With r2SCAN+rVV10, we obtain for wurtzite AgI, 180° domain wall, (31-40) wall plane (IDB* with kinks 3.5 u.c. apart, migration step = shift of the existing kinks) (remark: not checked against measurements; small changes of the gap are unreliable) a computed VBM–CBM gap (of a single domain, on the supercell's k-mesh) of 1.79 eV, a computed VBM–CBM gap (with the walls, on the supercell's k-mesh) of 1.75 eV, a valence-band edge shift with respect to the single domain of -0.03 eV and a CBM relative to the single-domain CBM of -0.07 eV.
With HSE06 on r2SCAN+rVV10 geometries, we obtain for carbon-doped ZrO2, antipolar orthorhombic phase (Pbca), dopant concentration 6.25% of cation sites (fully relaxed, single Zr30C2O64 SQS) (remark: not checked against measurements) a computed VBM–CBM gap (counting any defect levels) of 5.19 eV.
Calculations on zincblende AlN with 8.33% Er cation substitution (fully relaxed, single Al44Er4N48 SQS) with HSE06 on r2SCAN+rVV10 geometries (remark: this method missed its lab check; 4f levels left out) yield a computed VBM–CBM gap (counting any defect levels) of 4.26 eV.
With DD-PBE0 on r2SCAN+rVV10 geometries, we obtain for anatase-type TiO2 containing 2 oxygen vacancies and 4 Ti-site Al for every 16 formula units (most stable ordering identified (P-1), optimized at zero stress) (remark: not checked against measurements; a lower form of the anatase cell exists) a computed VBM–CBM gap of 4.82 eV.
Calculations on polar orthorhombic (Pca21) ZrO2 with Nd on 6.25% of the cation sites and compensating vacancies on 1.56% of the O sites ((111) film at 0% biaxial strain, one quasi-random Zr30Nd2O63 cell) with r2SCAN+rVV10 (remark: not checked against measurements; 4f levels left out) yield a computed VBM–CBM gap (counting any defect levels) of 3.75 eV.
Calculations on La–Sc co-doped polar o-phase HfO2 (Pca2_1) with La on 6.25% and Sc on 6.25% of cation sites, compensated by vacancies on 3.12% of O sites (σ = 0, one Hf28La2Sc2O62 SQS supercell, coherent polarization reversal with polar/spacer layer exchange) with HSE06 on r2SCAN+rVV10 geometries yield a computed VBM–CBM gap (at the transition state) of 5.36 eV.
With HSE06 on r2SCAN+rVV10 geometries, we obtain for tetragonal (P42/nmc) ZrO2 with Ge on 6.25% of the cation sites (clamped to the polar phase's (111) plane at +2% biaxial strain, in its own lowest orientation, one quasi-random Zr30Ge2O64 cell) (remark: not checked against measurements; the tetragonal cell is distorted, and is tetragonal only on average) a computed VBM–CBM gap (counting any defect levels) of 5.79 eV.
With HSE06 on r2SCAN+rVV10 geometries, we obtain for a parallel bilayer of H-MoTe2 in AbA BcB stacking (at -1% biaxial strain, sites lettered from the bottom, anions in capitals) (remark: not checked against measurements) a computed VBM–CBM gap of 1.46 eV.
With r2SCAN, we obtain for orthorhombic antipolar ZrO2 (space group No. 61, Pbca) containing scandium on 12.5% and niobium on 12.5% of its cation sites (fully relaxed, single Zr24Sc4Nb4O64 SQS) (remark: not checked against measurements) a computed VBM–CBM gap (counting any defect levels) of 3.45 eV.
Calculations on Ca/Si co-substituted wurtzite GaN with cation-site fractions of 8.33% Ca and 8.33% Si ((0001)-oriented film at -2% biaxial strain, single Ga40Ca4Si4N48 special quasirandom structure) with HSE06 on r2SCAN+rVV10 geometries (remark: this method missed its lab check) yield a computed VBM–CBM gap (counting any defect levels) of 3.04 eV.
With HSE06 on r2SCAN+rVV10 geometries, we obtain for (Y, F) co-substituted perovskite SrHfO3 (1 Y on Hf sites and 1 F on O sites per 8 formula units) (most stable arrangement identified, P1 cell fully relaxed at 0 GPa) (remark: not checked against measurements) a computed VBM–CBM gap of 5.68 eV.
With HSE06, we obtain for Zr-substituted Pca2₁ HfO2, 50% of cation sites (fully relaxed, single Hf16Zr16O64 SQS) a computed VBM–CBM gap (counting any defect levels) of 5.75 eV.
Calculations on Sc/F co-doped o-HfO2 (nonpolar Pbcn, Sc on 12.5% of cation sites, F on 6.25% of anion sites) (fully relaxed, single Hf28Sc4O60F4 SQS) with HSE06 on r2SCAN+rVV10 geometries (remark: not checked against measurements) yield a computed VBM–CBM gap (counting any defect levels) of 6.51 eV.
Calculations on a 4-layer stack of InSe in AbbA BccB CbbC BaaB stacking (sites lettered from the bottom, anions in capitals) with rev-vdW-DF2 (remark: not checked against measurements) yield a computed VBM–CBM gap of 0.61 eV.
Calculations on Sr3Ti2O7:Ba (Ruddlesden-Popper structure, 2 Ba in place of Sr per 2 f.u.) (most stable ordering identified (I4/mmm), optimized at zero stress) with HSE06 on r2SCAN+rVV10 geometries (remark: not checked against measurements) yield a computed VBM–CBM gap of 3.38 eV.
With HSE06, we obtain for monoclinic (P21/c) Hf0.5Zr0.5O2 with La on 12.5% of the cation sites, Ge on 6.25% of the cation sites and compensating vacancies on 3.12% of the O sites (stress-free, one quasi-random Hf13Zr13La4Ge2O62 cell) (remark: not checked against measurements) a computed VBM–CBM gap (counting any defect levels) of 5.02 eV.
With DD-PBE0 on r2SCAN+rVV10 geometries, we obtain for Al-doped rutile TiO2 with 2 Al replacing Ti and 2 interstitial H per 8 formula units (most stable arrangement identified, P1 cell fully relaxed at 0 GPa) (remark: not checked against measurements) a computed VBM–CBM gap of 3.98 eV.
With HSE06 on r2SCAN+rVV10 geometries, we obtain for 4H hexagonal SmAlO3 (stress-free, space group P31c) (remark: not checked against measurements; the 4H hexagonal cell's phonons weren't tested; 4f levels left out) a computed VBM–CBM gap of 6.05 eV.
Calculations on monoclinic (P21/c) HfO2 with Gd on 6.25% of the cation sites and compensating vacancies on 1.56% of the O sites (clamped to the polar phase's (001) plane at -2% biaxial strain, in its own lowest orientation, one quasi-random Hf30Gd2O63 cell) with r2SCAN+rVV10 (remark: not checked against measurements; 4f levels left out) yield a computed VBM–CBM gap (counting any defect levels) of 4.26 eV.
Calculations on a (100) superlattice of rutile TiO2 and SnO2 (2 and 1 cation planes in turn, stress-free, space group Pnn2) with HSE06 on r2SCAN+rVV10 geometries (remark: not checked against measurements; the rutile cell can't hold a distortion that may lower it) yield a computed VBM–CBM gap of 3.60 eV.
With HSE06 on r2SCAN+rVV10 geometries, we obtain for polar orthorhombic ZrO2 (space group 29) with cation-site Ni at 9.38% and compensating O vacancies on 4.69% of the O sublattice (fully relaxed, one Zr29Ni3O61 SQS, uniform shift-across (SA) switching path through Pbcm, O passing through the cation planes) a computed VBM–CBM gap (at the transition state) of 4.19 eV.
With HSE06 on r2SCAN+rVV10 geometries, we obtain for Ce-substituted Pca2₁ ZrO2, 6.25% of cation sites ((111)-oriented film at -2% biaxial strain, single Zr30Ce2O64 special quasirandom structure) (remark: not checked against measurements) a computed VBM–CBM gap (counting any defect levels) of 4.07 eV.
With r2SCAN+rVV10, we obtain for Ga-doped layered hexagonal Al0.67Sc0.33N (16.7% of cation sites, layers held flat) (Al24Sc16Ga8N48 SQS supercell, one configuration, coherent with wurtzite (0001) at +1% biaxial strain) (remark: the same calculation in HSE06 missed its lab check) a computed VBM–CBM gap (counting any defect levels) of 1.92 eV.
Calculations on Zn/Nb co-substituted wurtzite GaN with cation-site fractions of 8.33% Zn and 4.17% Nb (fully relaxed, single Ga42Zn4Nb2N48 SQS) with r2SCAN+rVV10 (remark: the same calculation in HSE06 missed its lab check) yield a computed VBM–CBM gap (counting any defect levels) of 2.11 eV.